| crystal | symmetry | functional | density of states within about 0.2 eV of the Fermi energy [states/eV per atom] |
|---|---|---|---|
| Cr3Ge | Pm-3n | LAK | 0.694 |